First-principles data

When In4SbAs3 (P3m1, No. 156) is calculated with DFT (PBEsol), the a is 4.374 Å, the lattice parameter c is 14.39 Å, the mass density is 5.613 g cm⁻³, the ⟨d_NN⟩ is 2.661 Å, the shortest Sb nearest-neighbour distance is 2.755 Å and the d_max from Sb to its first coordination shell is 2.825 Å.
When Ti5Nb2C3N4 (R3m, No. 160) (at 16 GPa) is calculated with SevenNet-0 (machine-learned potential), the volume is 10 Å³/atom.
When PdBi (P63/mmc, No. 194) is calculated with DFT (PBE), the mass density is 11.25 g cm⁻³, the ⟨d_NN⟩ is 2.879 Å, the a is 4.321 Å, the lattice parameter c is 5.756 Å and the mean distance between the palladium site and the 8 closest atoms is 2.880 Å. In experiments on it, the density is 11.88 g/cm³ (sobolevskite, X-ray density) and a = 4.23, c = 5.69 Å (sobolevskite).
When CoNiGeSi (P21) is calculated with PET-OMat-S (machine-learned potential), the Hill shear modulus is 65.33 GPa and the Hill Young's modulus E_H is 173.7 GPa.
We ran r2SCAN meta-GGA on Ga3AlP3As (Cm, No. 8) (+3% biaxial strain in the (001) plane) (remark: doubtful) and found that its electron band mass is 0.22 m₀.
When Sn3ZnO4 (P-1) is calculated with DFT-LDA, the ΔE relative to the Pmm2 ordered structure (35% unlike pairs) is -11.14 meV atom⁻¹.
When MgSn4O5 (P63mc, No. 186) is calculated with HSE06@PBE, the calculated bandgap is 1.1 eV.
We ran DFT (PBEsol) on 4H-SiC and found that its electron band mass is 0.35 m₀. Measurements on it find an electron mass of 0.36 m_e (4H, 300 K).
When an ultrathin sheet of MoReS4 (+1% uniaxial strain along a shortest lattice vector, other dimensions held) is calculated with MACE-MPA-0 (machine-learned potential), the lowest optical phonon frequency at Γ (imaginary shown as negative) is 122.8 cm⁻¹.
We ran r2SCAN+D4 on BiTeI (P21/c, No. 14) and found that its calculated bandgap is 1.4 eV. In experiments on BiTeI (P3m1), the optical gap is 0.45 eV (295 K, indirect edge, includes energy of participating phonon, absorption edge).
We ran DFT (PBE) on HfMoN2 (P-6m2) and found that its E_form is -0.8 eV per atom.
We ran DFT (PBEsol) on LaAlO3 (I4/mcm, No. 140) (+1.5% shear strain between [110] and [001]) and found that its electron band mass is 0.62 m₀.